Simulation summary

Compound & Symmetry & Method & E$_{form}$ [eV/atom] \\
\hline
Br6 Ge1 K2 & P2$_1$/c & PBE & -1.17 \\
ordered HfS$_{1.5}$Se$_{0.5}$ & P3m1 & PBE+D3(BJ) & -1.60 \\